Computed values

Q: What does r2SCAN give for the (10-10) face of Ba2Ag6In (space group P-3m1) (10.9 Å film)?
A: The mean NN distance is 2.927 angstrom, the geometric slab thickness excluding atomic radii is 9.555 angstrom and the closest atom–atom distance is 2.731 angstrom.

Q: What does PBEsol give for the (010) face of Mg2GeSiO6 (space group P2_1/c) (7.6 Å film)?
A: The electron affinity (EA) is 3.86 eV.

Task: estimate the HSE06 result for a Tl-on-Cd substitution in MgCdHg2S4 (space group I-42m) (1 in 8) (remark: doubtful).
Answer: net magnetic moment of the simulation cell (spin only) 1 Bohr magnetons

Task: estimate the r2SCAN result for a Ge-on-Sn substitution in RuSn2 (space group I4/mcm) (25% Ge).
Answer: lattice parameter a 6.252 angstrom, unit cell dimension c 5.711 angstrom, average bond length at the dopant site (15 nearest neighbors) 3.171 angstrom and change in average atomic volume -4.969 %

Q: What does r2SCAN give for Ga3PAsSb (space group Cmc21)?
A: The atomic volume is 23.7 Å3/atom.

Task: estimate the MACE-MPA-0 (machine-learned potential) result for Mn3Ir (space group Fm-3m).
Answer: atomic volume 13.0 Å3/atom

Q: What does r2SCAN give for a Co-on-Fe substitution in FeSb4 (space group C2) (1 in 6)?
A: The substitutional energy is -0.37 eV.

Q: What does HSE06 give for LaZnAl (space group Imm2) (remark: doubtful: the average over energy may be far from the value at the Fermi level itself, and can even change the other way)?
A: The DOS near EF (about ±0.4 eV) is 0.424 states/eV per atom.

Q: What does PET-OMat-S+D3(BJ) (machine-learned potential) give for a Bi-on-Mg substitution in magnesium telluride (space group R-3m) (1 in 14)?
A: The substitutional energy is 2.56 eV.

Task: estimate the PBEsol result for the (11-20) face of Ta4AuSiC2 (space group P-6m2) (4.8 Å film).
Answer: work function 4.26 eV

Task: estimate the PBEsol result for CaLa2Ni4Ga2 (space group C2/m).
Answer: lattice parameter a 10.17 angstrom, cell parameter along the b axis 4.131 angstrom, unit cell dimension c 8.119 angstrom, D_calc 6.826 g/cm^3, mean NN distance 2.553 angstrom and conventional unit cell angle β 99.34 °

Q: What does r2SCAN give for the (100) face of NbFeNiGa (space group I-4m2) (7.7 Å film)?
A: The mean NN distance is 2.480 angstrom, the geometric slab thickness excluding atomic radii is 6.110 angstrom and the closest atom–atom distance is 2.419 angstrom.

Q: What does PET-OMat-S (machine-learned potential) give for neutral antisite Sc on the Te sublattice in Sc2Te (space group I4/mmm) (30-atom cell, Sc-rich)?
A: The formation energy E_f is 1.40 eV.

Q: What does r2SCAN give for a Cd-on-Sn substitution in chalcopyrite-type zinc tin antimonide (1 in 8)?
A: The calculated gap between the highest occupied and lowest unoccupied levels is 0.000 eV.

Q: What does PBEsol give for Se substituting for C (site 1 of 7) in 21R-SiC (space group R3m) (14.3% Se)?
A: The calculated gap between the highest occupied and lowest unoccupied levels is 0.000 eV.

Task: estimate the HSE06 result for a S-on-O substitution (next to 1 Ge, 1 Hf and 1 Sn) in HfSnGe2O8 (space group C2/m) (1 in 24).
Answer: lattice parameter a 9.217 angstrom, cell parameter along the b axis 6.217 angstrom, unit cell dimension c 4.682 angstrom, average bond length at the dopant site (3 nearest neighbors) 2.332 angstrom and change in average atomic volume 3.704 %